Simulation summary

| Formula | Symmetry | System | lab value | Functional | Remark | Result |
|---|---|---|---|---|---|---|
| CuC2N3 | Cmcm | Ir substituting for Cu, 25% Ir | - | r2SCAN+D3(BJ) | doubtful: the moment doesn't fit the electron count, so bands are partly filled on this k-mesh | net spin magnetisation per cell 1.333 Bohr magnetons; maximum local spin moment 0.609 Bohr magnetons |
| AgRb2Cl7 | C2/m | neutral Rb vacancy defect (Vac_Rb), 40 atoms per supercell | - | DFT (PBEsol) | doubtful: the moment doesn't fit the electron count, so bands are partly filled on this k-mesh | net spin magnetisation per cell 0.509 Bohr magnetons; maximum local spin moment 0.063 Bohr magnetons |
| chalcopyrite MgSiP2 | I-42d | Ru substitutional on Mg (Ru_Mg), substituted fraction x = 1/10 | - | DFT (PBEsol) | - | substitution energy 2.32 eV |
| NbZr3HfN5 | Imm2 | (010) surface, d_slab = 4.5 Å | - | DFT-LDA | doubtful: it includes the strain energy of another functional's geometry | surface energy σ 1.82 J m-2 |
| Ba2Ag2AsSb | P-6m2 | (11-20) surface, 4.7 Å film | - | DFT (PBEsol) | - | electron affinity χ 2.79 eV |
| AlB2-type TaB2 | P6/mmm | Te substituting for B, 1 in 16 | - | r2SCAN+SOC | - | density of states within about 0.4 eV of the Fermi energy 0.333 states/eV per atom |
| AgIn3As2Te2 | P-4m2 | - | - | HSE06 hybrid DFT | - | calculated max. energy gap near EF 0.526 eV; calculated energy separation between the highest filled and lowest empty states 0.526 eV |
| AlGaSe3 | - | sheet | - | HSE03 | - | electron affinity χ 4.28 eV |
| cubic perovskite MoBaO3 | Pm-3m | Cd substitutional on Mo (Cd_Mo), substituted fraction x = 1/8 | - | PBEsol+DMFT | - | largest screened d-shell local moment in the paramagnetic phase 1.318 Bohr magnetons; highest instantaneous on-site magnetic moment of the d electrons 2.052 Bohr magnetons |
| Ga2ZnV | I-4m2 | (100) surface, d_slab = 3.6 Å | - | HSE06 hybrid DFT | doubtful: it includes the strain energy of another functional's geometry | surface energy σ 1.72 J m-2 |
| Ba4PI5 | P-1 | Se substitutional on I (Se_I) (site 3 of 3), substituted fraction x = 1/15 | - | r2SCAN meta-GGA | - | substitution energy 1.19 eV |
| AlPtMo5Ti | Pmm2 | - | - | r2SCAN meta-GGA | - | a 4.961 Å; lattice constant b 4.998 Å; unit cell dimension c 4.966 Å |
| SbSeO | - | sheet | - | DFT-LDA | - | electron affinity χ 3.90 eV |
| TaPd6Bi | P4/mmm | Cd substituting for Pd (next to 8 Pd and 4 Ta), 1 in 24 | - | DFT (PBEsol) | - | substitution energy 1.29 eV |
| Ti4MnIr | P4/mmm | (110) surface, 8.5 Å film | - | DFT (PBEsol) | - | magnetic moment 0.00 Bohr magnetons per atom |
| FeMnCaSi2 | I-4m2 | (100) surface, d_slab = 3.8 Å | - | HISS | doubtful: it includes the strain energy of another functional's geometry | surface energy σ 1.17 J m-2 |
| Al4CdAs4Se | R3m | (11-20) surface, d_slab = 4.0 Å | - | HSE06 hybrid DFT | - | calculated band gap 2.80 eV |
| ZrV2O7 | Pa-3 | W substituting for V, 1 in 8 | undoped ZrV2O7 (Pa-3): optical gap = 2.05 eV (ceramic, 298 K, UV-vis absorption) | r2SCAN meta-GGA | - | calculated max. energy gap near EF 2.807 eV; calculated energy separation between the highest filled and lowest empty states 0.000 eV |
| NiRhNb6 | Pm-3 | neutral Nb-on-Ni antisite (Nb_Ni), 32 atoms per supercell | - | r2SCAN meta-GGA | - | density of states within about 0.4 eV of the Fermi energy 0.874 states/eV per atom |
| Ta2NbP3 | R32 | (10-10) surface, 6.6 Å film | - | DFT (PBEsol) | doubtful: the average over energy may be far from the value at the Fermi level itself, and can even change the other way | density of states within about 0.2 eV of the Fermi energy 0.593 states/eV per atom |
| WMnN2 | P63/mmc | - | - | HSE03 | - | maximum local spin moment 4.066 Bohr magnetons |
| CdI2-type SnSe2 | - | - | band gap = 1.0 eV (CdI2 type (C6), indirect) | HSE06+D3(BJ) | - | calculated max. energy gap near EF 1.295 eV; calculated energy separation between the highest filled and lowest empty states 1.295 eV |
| Hf4CN3 | C2/m | neutral Hf vacancy defect (Vac_Hf) (site 4 of 4), 48 atoms per supercell | - | WC | - | density of states within about 0.4 eV of the Fermi energy 0.232 states/eV per atom |
| GaAgV | P4/nmm | W substitutional on vanadium (W_V), substituted fraction x = 1/8 | - | DFT-LDA | - | density of states within about 0.4 eV of the Fermi energy 0.499 states/eV per atom |